Calculated properties

compound & space group & case & method & energy of substitution [eV] \\
\hline
SrCa$_5$O$_6$ & C2/m & $\mathrm{Bi_{Ca}}$ center (site 1 of 3), 1 of 15 replaced & r2SCAN & 6.3 \\